{"compound": "MgCd₂Zn₃O₆", "space_group": "Cm", "system": "In atom occupying a Cd lattice site (In(Cd)) (site 2 of 2), 1 in 6", "method": "r2SCAN+SOC", "remark": "doubtful: it includes the strain energy of another functional's geometry", "ΔE_sub [eV]": -0.66}
{"compound": "Ga7P6As", "space_group": "Cm", "system": "Ge substituting for Ga (site 2 of 4), 1 in 14", "method": "PBE+D3", "remark": "doubtful: it includes the strain energy of another functional's geometry", "ΔE_sub [eV]": 1.53}
{"compound": "Ge5SiC2", "space_group": "P3m1", "system": "As substituting for Ge (next to 3 Ge and 1 Si), 1 in 20", "method": "PET-OMAD-S (machine-learned potential)", "ΔE_sub [eV]": 0.10}
{"compound": "Sn₂GeSTe₂", "space_group": "P3m1", "system": "Ga atom occupying a Ge lattice site (Ga(Ge)), 1 in 4", "method": "PBE", "ΔE_sub [eV]": -0.14}
{"compound": "C40 chromium disilicide", "system": "Sn atom occupying a Si lattice site (Sn(Si)), 1 in 18", "method": "SevenNet-0+D3(BJ) (machine-learned potential)", "ΔE_sub [eV]": 2.01}
{"compound": "AlInO₃", "space_group": "R3c", "system": "Sn atom occupying an In lattice site (Sn(In)), 1 in 8", "method": "PBEsol", "ΔE_sub [eV]": 1.33}
{"compound": "In₅BN₆", "space_group": "P31m", "system": "Cd atom occupying an In lattice site (Cd(In)) (site 2 of 2), 1 in 15", "method": "LDA", "ΔE_sub [eV]": 1.86}
{"compound": "Ba₂ZnTeO₆", "space_group": "I4/mmm", "system": "Y atom occupying a Ba lattice site (Y(Ba)), 1 in 6", "method": "PBE", "remark": "doubtful: it includes the strain energy of another functional's geometry", "ΔE_sub [eV]": -1.64}